First-principles data

* B11 TiCu, (001) face, 11.7 Å thick layer: GGA-PBEsol mean distance to the nearest neighbour 2.555 Å, distance between the film's outermost nuclei 9.844 Å, shortest distance between two atoms 2.518 Å
* monoclinic TiNbGe2Si2 [No. 5], (100) face, 8.5 Å thick layer: GGA-PBEsol mean distance to the nearest neighbour 2.550 Å, distance between the film's outermost nuclei 6.723 Å, shortest distance between two atoms 2.475 Å
* orthorhombic ordered Hf0.5Ti0.5Ge [No. 38], (010) face, 3.8 Å thick layer: GGA-PBEsol mean distance to the nearest neighbour 2.665 Å, distance between the film's outermost nuclei 2.249 Å, shortest distance between two atoms 2.624 Å
* trigonal EuZn2PAs [No. 156], (11-20) face, 8.2 Å thick layer: GGA-PBEsol mean distance to the nearest neighbour 2.500 Å, distance between the film's outermost nuclei 6.562 Å, shortest distance between two atoms 2.349 Å
* thortveitite-type indium digermanate, (110) face, 5.2 Å thick layer: GGA-PBEsol mean distance to the nearest neighbour 1.838 Å, distance between the film's outermost nuclei 4.447 Å, shortest distance between two atoms 1.767 Å
* rhombohedral ordered Ga0.5Al0.5P0.5Sb0.5 [No. 160], (11-20) face, 6.2 Å thick layer: GGA-PBEsol mean distance to the nearest neighbour 2.431 Å, distance between the film's outermost nuclei 4.927 Å, shortest distance between two atoms 2.330 Å
* CsRbSnF6 [P3m1], (11-20) surface, 9.3 Å film: GGA-PBEsol mean distance to the nearest neighbour 2.179 Å, distance between the film's outermost nuclei 8.939 Å, shortest distance between two atoms 1.948 Å
* orthorhombic platinum monosilicide [No. 62], (010) face, 3.6 Å thick layer: GGA-PBEsol mean distance to the nearest neighbour 2.429 Å, distance between the film's outermost nuclei 2.656 Å, shortest distance between two atoms 2.429 Å
* hexagonal TaGeC2 [No. 186], (10-10) face, 8.4 Å thick layer: DFT-LDA mean distance to the nearest neighbour 1.961 Å, distance between the film's outermost nuclei 7.082 Å, shortest distance between two atoms 1.884 Å
* monoclinic Ni3Al4 [No. 12], (001) face, 18.6 Å thick layer: GGA-PBEsol mean distance to the nearest neighbour 2.424 Å, distance between the film's outermost nuclei 17.10 Å, shortest distance between two atoms 2.316 Å
* lacunar spinel GaTa4Se8, (001) face, 5.2 Å thick layer: GGA-PBEsol mean distance to the nearest neighbour 2.517 Å, distance between the film's outermost nuclei 3.436 Å, shortest distance between two atoms 2.458 Å
* MoGeSi [Pmn21], (100) surface, 5.1 Å film: GGA-PBE mean distance to the nearest neighbour 2.523 Å, distance between the film's outermost nuclei 3.771 Å, shortest distance between two atoms 2.472 Å